Computed values

## HfZrTi2Nb2N6 (P3m1), 2 + 2 superlattice
GGA-PBE results
computed band-gap energy: 0.00 eV

## HfSTe, sheet, two layers, turned 180°, Te over Te
DFT-LDA results
remark: doubtful
E_vac − EF: 5.15 eV

## InGaS2, sheet
PBE+rVV10L results
remark: doubtful
ionisation energy: 6.56 eV

## CaF2-type nickel disilicide
DFT-LDA results
density of electronic states g(E) within roughly 0.4 eV on either side of the Fermi level: 0.287 states/eV per atom